Calculated properties

Co$_3$Fe$_8$O$_{16}$Zn [P-4m2] | r²SCAN+U, with HSE06's ε∞ | static dielectric constant κ: 16
scheelite-type silver pertechnetate(112) slab | r²SCAN+rVV10 | ionization energy: 7.2 eV
Al$_2$GeN$_4$Zn [Pmn2$_1$] | hybrid DFT (HSE06) | formation enthalpy: -0.9 eV/atom
Ba5Nb2O9(O2) [C2/c], (001) surface | r²SCAN+rVV10 | ionization energy: 2.9 eV
spinel CdAl2S4 [Fd-3m], temperature: 300, mass of: Cd, mass: 24.3 | Boltzmann equation in r²SCAN, with Cd's mass set to 24.3 | average lattice thermal conductivity at room temperature (BTE, r2SCAN) with the atomic mass of one element changed: 9.15 W/m-K | r2SCAN Boltzmann-transport lattice thermal conductivity κ$_l$ along the best-conducting direction at room temperature after mass substitution on one element: 9.15 W/m-K | lattice thermal conductivity along the least conductive direction at room temperature (BTE, r2SCAN, one element's atomic mass modified): 9.15 W/m-K | κ$_{lat}$ anisotropy ratio (max/min) at room temperature from the r2SCAN phonon BTE with mass substitution on a single element: 1.00 | κ$_{lat}$ (avg., isotopically pure, 300 K, r2SCAN-BTE, mass of one element modified): 9.19 W/m-K | mean phonon Γ/ω at room temperature (r2SCAN BTE, atomic mass of one species altered): 1.60 %
Ag$_2$F$_6$Rb$_3$ [I4/mmm] | DFT (r2SCAN) | theoretical band gap: 0.0 eV
CaIn$_2$Ni [Cmcm] | G₀W₀@r²SCAN | inelastic lifetime τ of 2 eV electrons in the G0W0 approximation: 8.8 fs | electron IMFP at 2 eV (G0W0): 3.8 nm | electron IMFP at 5 eV (G0W0): 0.6 nm | G0W0 quasiparticle lifetime of holes 2 eV below the Fermi level: 3.7 fs | hole λ$_{inel}$ (2 eV, G₀W₀): 0.6 nm
SSc$_2$Se$_2$ [C2/m] | perturbation theory (r²SCAN) | high-frequency dielectric constant used as input to AMSET: 8.1
Ca$_3$Mo$_2$O$_7$ [Cc] | r²SCAN+U+rVV10 | volume: 13 Å^3/atom
alpha-germanium selenide | r²SCAN+D4 | LTC in the direction of easiest heat flow at room temperature from the phonon Boltzmann equation at the r2SCAN level: 9.37 W/m-K
monoclinic zirconia(11-1) slab | r²SCAN+rVV10 | ionization energy: 6.9 eV
AcNiZn$_2$ [Pnma] | DFT (r2SCAN) | magnetic moment per atom: 0.0 μB per atom